Calculated properties

- amorphous InGaZnO₄ generated with a cooling rate of 270 K/ps, O atom (bonded to 3 In and 1 Ga; to 2 In and 1 Ga without the defect; 2.76 Å from the defect) at an O vacancy holding two H (charge 0; as two H on metals; the missing O was bonded to 2 In, 1 Ga and 1 Zn; nearest metals Ga at 1.8 Å, In at 2.2 Å, In at 2.3 Å, Zn at 2.3 Å and In at 3.6 Å): DFT-r2SCAN (remark: such values missed their lab check; a learned potential made the glass) nuclear quadrupole coupling constant C_Q of ¹⁷O 2.65 MHz, EFG asymmetry parameter η 0.74